Simulation summary

r²SCAN+rVV10//rev-vdW-DF2 run on surface step H2* → 2 H* over the Si-terminated (112) facet of the tetragonal polymorph of WSi2 carrying 12.1 O per nm², 1.24 nm² cell (remark: the same calculation in rev-vdW-DF2 missed its lab check on clean surfaces' barriers; the surface itself rearranges; the layer rearranges into a higher form than its reference, and a lower one may exist; the barrier may be too high, as the path starts above the reactants' lowest state; may include a further rebuilding of the surface; the products may have a lower form, or attract) finished: reverse activation energy relative to the separately adsorbed products = 1.29 eV
optB88-vdW//rev-vdW-DF2 run on HCHO* → HCO* + H* on acac-precovered Ru(0001) (2.5 acac/nm²), 1.59 nm² cell, acac: acetylacetonate (remark: the same calculation in rev-vdW-DF2 missed its lab check on clean surfaces' barriers; an adsorbed state may be short-lived) finished: reverse activation energy relative to the separately adsorbed products = 1.04 eV
optB88-vdW//rev-vdW-DF2 run on the reaction Si3H8* + Cl* → SiH3SiH2SiH2* + HCl* on Si-terminated PtSi(011) (axes b < a < c) precovered with 6.3 Cl per nm², 1.58 nm² cell (remark: the same calculation in rev-vdW-DF2 missed its lab check on clean surfaces' barriers) finished: reverse activation energy relative to the separately adsorbed products = 1.28 eV, transition-state destabilisation relative to the clean surface, both energies referenced to the gas (positive = less stable) = 1.71 eV
rev-vdW-DF2 run on decomposition of surface-bound SiH2I2 to surface-bound SiHI2 and H on Si-terminated IrSi(011) (b < a < c) bearing an F precoverage of 5.1 per nm², 1.57 nm² cell (remark: this method missed its lab check on clean surfaces' barriers; the saddle is mainly another motion than the bond's breaking) finished: reverse activation energy relative to the separately adsorbed products = 1.82 eV
rev-vdW-DF2 run on elementary step Si3H8* → SiH3SiHSiH3* + H* on CoSi2(111) (Si termination) with N,N'-diisopropylacetamidinate pre-adsorbed at 1.3 per nm², 1.49 nm² cell, iPr-amd: N,N'-diisopropylacetamidinate (remark: this method missed its lab check on clean surfaces' barriers; an adsorbed state may be short-lived) finished: reverse activation energy relative to the separately adsorbed products = 1.53 eV
r²SCAN+rVV10//rev-vdW-DF2 run on dissociation of Si2H6* into SiH3SiH2* and H* on the Si-terminated C54 TiSi2(111) surface precovered with 5.9 I atoms/nm², 1.36 nm² cell (remark: the same calculation in rev-vdW-DF2 missed its lab check on clean surfaces' barriers; the surface itself rearranges; the layer rearranges into a higher form than its reference, and a lower one may exist; the layer has a lower arrangement that the search missed) finished: reverse activation energy relative to the separately adsorbed products = 0.81 eV
rev-vdW-DF2 run on the reaction SiH2Cl2* → SiHCl2* + H* on Si-terminated TaSi2(10-12) precovered with 6.5 I per nm², 1.53 nm² cell (remark: this method missed its lab check on clean surfaces' barriers; the surface itself rearranges; the layer rearranges into a higher form than its reference, and a lower one may exist; an adsorbed state may be short-lived; the barrier may be too high, as the path starts above the reactants' lowest state; the search may have missed a lower arrangement of the layer) finished: reverse activation energy relative to the separately adsorbed products = 1.93 eV
rev-vdW-DF2 run on elementary step SiCl2* → SiCl* + Cl* on the Si termination of Mo3Si(110) at 14.8 nm⁻² F precoverage, 1.35 nm² cell (remark: this method missed its lab check on clean surfaces' barriers; the surface itself rearranges; the layer rearranges into a higher form than its reference, and a lower one may exist; the layer has a lower arrangement that the search missed; the barrier may be too high, as the path starts above the reactants' lowest state; counts from the reactant's rearranged layer; the top may be too high, as its layer is in a higher form than the reactant's; may include a further rebuilding of the surface; only an estimate, as no saddle converged) finished: reverse activation energy relative to the separately adsorbed products = 1.08 eV
RPBE//rev-vdW-DF2 run on AlH(CH3)2* → AlH(CH3)* + CH3* over IrAl(110) terminated by Al and Ir, Cl precoverage 7.8 nm⁻², 1.02 nm² cell (remark: the layer rearranges into a higher form than its reference, and a lower one may exist; the saddle has no imaginary mode on a rigid slab; the surface itself rearranges; the barrier may be too low, as DFT didn't follow the whole path) finished: reverse activation energy relative to the separately adsorbed products = 1.07 eV
rev-vdW-DF2 run on the reaction H2* → 2 H* on Rh(211) precovered with 2.2 (Cp) per nm², 1.78 nm² cell (remark: this method missed its lab check on clean surfaces' barriers; the layer rearranges into a higher form than its reference, and a lower one may exist) finished: reverse activation energy relative to the separately adsorbed products = 0.98 eV, apparent activation energy relative to the gas-phase reactant = 0.00 eV
optB88-vdW//rev-vdW-DF2 run on H2O2* → OOH* + H* on EtCp-precovered Ir(111) (1.9 EtCp/nm²), 1.61 nm² cell (remark: the same calculation in rev-vdW-DF2 missed its lab check on clean surfaces' barriers; an adsorbed state may be short-lived) finished: reverse activation energy relative to the separately adsorbed products = 0.49 eV
optB88-vdW//rev-vdW-DF2 run on the reaction Si3H8* → SiH3SiH2SiH2* + H* on Ru/Si-terminated CsCl-type RuSi(110) precovered with 12.3 O per nm², 0.97 nm² cell (remark: the same calculation in rev-vdW-DF2 missed its lab check on clean surfaces' barriers; the surface itself rearranges; an adsorbed state may be short-lived; the layer rearranges into a lower form than its reference; the layer has a lower arrangement that the search missed; counts from the reactant's rearranged layer; the search may have missed a lower arrangement of the layer; may include a further rebuilding of the surface) finished: reverse activation energy relative to the separately adsorbed products = 0.50 eV
r²SCAN+rVV10//rev-vdW-DF2 run on the reaction Al(CH3)3* → Al(CH3)2* + CH3* on Al/Rh-terminated RhAl(110) precovered with 3.0 PF3 per nm², 1.01 nm² cell (remark: the same calculation in rev-vdW-DF2 missed its lab check on clean surfaces' barriers) finished: reverse activation energy relative to the separately adsorbed products = 0.46 eV, apparent activation energy relative to the gas-phase reactant = -1.52 eV
RPBE//rev-vdW-DF2 run on Si2H6* dissociation to 2 SiH3* on the Mo(110) surface covered with 1.7 (CH3)3CN per nm², 1.75 nm² cell (remark: an adsorbed state may be short-lived; the path may rise further; only an estimate, as no saddle converged; further bonds break past the saddle) finished: reverse activation energy relative to the separately adsorbed products = 4.63 eV
optB88-vdW//rev-vdW-DF2 run on the reaction SiHCl3* → SiHCl2* + Cl* on Co/Si-terminated CoSi(100) precovered with 1.9 (EtCp) per nm², 1.56 nm² cell (remark: the same calculation in rev-vdW-DF2 missed its lab check on clean surfaces' barriers; DFT didn't follow the whole path) finished: reverse activation energy relative to the separately adsorbed products = 1.35 eV
RPBE//rev-vdW-DF2 run on the reaction SiH3CH3* → CH3* + SiH3* on Ni/Si-terminated NiSi(111) precovered with 6.9 Cl per nm², 1.16 nm² cell (remark: the layer rearranges into a higher form than its reference, and a lower one may exist; the barrier may be too high, as the path starts above the reactants' lowest state; the saddle has no imaginary mode on a rigid slab) finished: reverse activation energy relative to the separately adsorbed products = 2.20 eV